{"formula": "a-InGaZnO₄ cooled at a rate of 3 × 10¹² K/s", "case": "O atom (bonded to 2 In and 1 Ga at 1.86 to 2.22 Å), no defects, quench #4", "xc": "r²SCAN with semicore states", "remark": "such values missed their lab check; a learned potential made the glass", "quadrupole coupling C_Q of ¹⁷O [MHz]": 5.47}
{"formula": "amorphous 10:1:1 indium-gallium-zinc oxide", "case": "O atom (bonded to 2 In and 1 Ga; 2.82 Å from the defect) at an O vacancy holding two H (charge +2; as one H on metal and a hydroxyl; the missing O was bonded to 3 In; nearest metals In at 1.8 Å, In at 2.3 Å, In at 2.3 Å, In at 3.2 Å and In at 3.6 Å)", "xc": "r2SCAN", "remark": "such values missed their lab check; a learned potential made the glass", "quadrupole coupling C_Q of ¹⁷O [MHz]": 3.28, "field-gradient asymmetry η": 0.79}